bare ruthenium(0001), reaction HfCl4 → HfCl3* + Cl* at a full inhibitor layer of hexafluoroacetylacetone (enol) (bound by Hhfac → C5HO2F6* + ½ H2; 2.5 per nm²), 1.57 nm² cell, gas at 10 Pa by transition-state theory on rev-vdW-DF2//r2SCAN+rVV10 (remark: not checked against measurements; from a constrained structure, not a true saddle; the inhibitors move aside, over an unknown barrier; the top may be a constrained point on the way into the layer; with estimated vibrations) → Arrhenius activation energy of the reaction from the adsorbed state at 250 °C 0.69 eV, lg(k/s⁻¹) for the reaction starting from the adsorbed state, 250 °C 5.4, log10 of the back-reaction rate constant in s⁻¹ at 250 °C 6.1, base-10 logarithm of the per-site forward rate in s⁻¹ at 250 °C, assuming no reverse reaction -5.1
hexagonal La2O3 in P-3m1, La vacancy, in its lowest form at each charge by HSE06 hybrid DFT (remark: an unsure charge correction; not checked against measurements) → V_rel (q = -3, E_F = VBM) 11.6 Å^3, Ω_rel for q = -3 with E_F at the conduction-band minimum 9.1 Å^3